- BN (space group F-43m), +3% biaxial strain in the (111) plane: DFT (PBEsol) E_strain 32.16 meV per atom, mean in-plane stress (negative in compression) 27.69 GPa
- RbZn4As3 (space group P4/mmm), +1.5% biaxial strain in the (001) plane, other dimensions held: DFT (r2SCAN) E_strain 3.446 meV per atom, mean in-plane stress (negative in compression) 1.588 GPa
- Pb2TiSnO6 (space group Pmm2), +1% biaxial strain in the (010) plane: MACE-MPA-0 (machine-learned potential) E_strain 1.445 meV per atom, mean in-plane stress (negative in compression) 1.635 GPa
- GaP, -3% biaxial strain in the (001) plane, other dimensions held: PBEsol+D3(BJ) E_strain 25.71 meV per atom, mean in-plane stress (negative in compression) -7.177 GPa
- Li5SbO5 (space group C2/m), +3% uniaxial strain along [001]: PET-OMat-S (machine-learned potential) E_strain 4.849 meV per atom, applied uniaxial stress (σ > 0 for tension) 5.056 GPa
- Ca2CuO2Cl2 (space group I4/mmm), +2% biaxial strain in the (001) plane: PET-OMAD-S (machine-learned potential) E_strain 7.364 meV per atom, mean in-plane stress (negative in compression) 3.686 GPa
- ZrTiN2O (space group Cm), -1.6% uniaxial strain along [100]: DFT (PBEsol) E_strain 1.489 meV per atom, applied uniaxial stress (σ > 0 for tension) -2.628 GPa
- NaLiTa2O6 (space group R3), -3% uniaxial strain along [11-20]: DFT (PBE) E_strain 6.508 meV per atom, applied uniaxial stress (σ > 0 for tension) -5.717 GPa